Computed values

HSE06 with spin-orbit coupling gives Li₂BaPb (Pmmn, orthorhombic) a band gap by HSE06 with spin-orbit coupling of 0.00 eV, an inversion energy by HSE06 (negative if inverted) of 0.32 eV and a topological band gap by HSE06 of 0.00 eV. HSE06 with spin-orbit coupling gives Mg₂PbXe (R3̄m, rhombohedral) a band gap by HSE06 with spin-orbit coupling of 0.00 eV, an inversion energy by HSE06 (negative if inverted) of 0.01 eV and a topological band gap by HSE06 of 0.00 eV. HSE06 with spin-orbit coupling predicts that InPoBr (Pmmn) has a band gap by HSE06 with spin-orbit coupling of 0.17 eV and an inversion energy by HSE06 (negative if inverted) of 0.41 eV. HSE06 with spin-orbit coupling predicts that MgGaBi3Te (P-3m1) has a band gap by HSE06 with spin-orbit coupling of 0.00 eV and a topological band gap by HSE06 of 0.00 eV. HSE06 with spin-orbit coupling predicts that TlAuS₂ (I4̄2d, tetragonal) has a band gap by HSE06 with spin-orbit coupling of 0.12 eV, an inversion energy by HSE06 (negative if inverted) of -0.98 eV and a topological band gap by HSE06 of 0.12 eV. HSE06 with spin-orbit coupling gives Pb2SbCl (R-3m) a band gap by HSE06 with spin-orbit coupling of 0.00 eV. HSE06 with spin-orbit coupling gives GeAs2Te4 (I4/mmm) a band gap by HSE06 with spin-orbit coupling of 0.00 eV and a topological band gap by HSE06 of 0.00 eV. HSE06 with spin-orbit coupling gives KAuPo2 (P4/mbm) a band gap by HSE06 with spin-orbit coupling of 0.00 eV, an inversion energy by HSE06 (negative if inverted) of 0.81 eV and a topological band gap by HSE06 of 0.00 eV.